{"formula": "m-zirconium(IV) oxide", "case": "Cl_O-Y_Zr, charge -1, spin 1/2, on the O site with 3 Zr at a mean 2.09 Å, about C1 symmetry, nucleus: Zr with 7 O at 2.06 to 2.29 Å, 5.56 Å from the atom with the most spin", "xc": "PBEsol on HSE06 geometries", "remark": "not checked against measurements", "quadrupolar coupling constant of ⁹¹Zr [MHz]": -25.2}